Calculated properties

ReSi/Si(110) Schottky contact, with interfacial Sr
functional: r2SCAN with HSE06 band edges
remark: this method failed its lab check
n-SBH: 0.40 eV
p-SBH: 0.72 eV

Nb3Te/4H-SiC(0001) Schottky contact
functional: r2SCAN meta-GGA
γ_int: 1.66 J m⁻²

As2S3(010) [P2_1/c] grown on InP(110) [F-43m]
functional: r2SCAN+rVV10
work of separation W_sep: 0.38 J m⁻²
minimum interfacial distance: 2.89 Å
interfacial dipole: -0.31 eV

R-3m Ba3P2O8(0001) on R-3m Bi2Te2S(0001)
functional: r2SCAN+rVV10 with HSE06 band edges
VBO (Ba3P2O8 relative to Bi2Te2S): -0.30 eV

film of Al3Sc(111) on BaO-terminated cubic perovskite-type BaZrO3(001)
functional: r2SCAN+rVV10
interface distance d_int: 2.55 Å

BaTe(100) [Fm-3m] grown on MgV2O6(10-1) [C2/m]
functional: r2SCAN+rVV10
work of separation W_sep: 0.46 J m⁻²
minimum interfacial distance: 2.67 Å
interfacial dipole: -0.63 eV

MnIr(110) [P4/mmm] grown on CuBr(110) [F-43m]
functional: r2SCAN+rVV10
minimum interfacial distance: 2.52 Å
interfacial dipole: -0.23 eV

TaSi2(0001) [P6_422] grown on MoTe2(0001) [P6_3/mmc]
functional: r2SCAN+rVV10
remark: this method failed a lab check: work of separation
work of separation W_sep: 0.77 J m⁻²